Calculated properties

Calculations on the reaction in which HO2⁻ in water oxidizes the silicon–silicon bond of the Si model cluster SiH2(OH)-SiH2F (stepwise oxidative pathway, 1 M etchant, 3 added explicit waters) with DLPNO-CCSD(T)/CBS//B3LYP-D4 plus ωB97M-V/SMD solvation (remark: this method missed its lab check; the change with temperature is unreliable) yield a log10 k (Eyring, per bond, k in s⁻¹, 80 °C, 1 M etchant) of 8.3.

Calculations on the reaction GaCl(g) + NH2* → NH(GaHCl)* (insertion in a surface bond) at a surface Ga atom on H/GaN(0001), with the reaction site excluded from the H coverage (θ(H) = 3/4, H adsorbed on a neighbouring Ga atom, in-plane cell area 1.05 nm²) with ωB97M-V//r2SCAN+rVV10 (remark: not checked against measurements; the surface rearranged as it relaxed) yield an activation barrier from the adsorbed state of 3.27 eV, a ΔETS with reactants at infinite separation as reference of 1.33 eV and a reverse reaction barrier of 2.00 eV.